First-principles data

When an Al-on-C substitution in zinc blende SiC (charge +3, 2 unpaired electrons, Al relaxed off the site, like an interstitial beside a vacancy, no free-carrier scattering, 1e20 defects/cm³, 300 K, relaxation-time approximation) is calculated with r2SCAN + T-matrix and Boltzmann transport (remark: this method missed its lab check on dopants that give free carriers; the defect's scattering is probably a little low; leaves out scattering by the defect's spin or reorientation; may not be converged in the phonon mesh), the phonon frequency (below which 50% of the heat is carried) is 1.9 THz and the phonon mean free path (below which 50% of the heat is carried) is 3700 nm.